Simulation summary

With r2SCAN+rVV10 with HSE06 band edges, we obtain for a Fe<sub>i</sub> center in Al<sub>4</sub>Sb<sub>3</sub>As (P-43m) (an ordered alloy) (remark: a lower state may be missing; such peaks were too low in GaN) an emission peak energy for radiative hole capture in charge state 0 of 0.96 eV.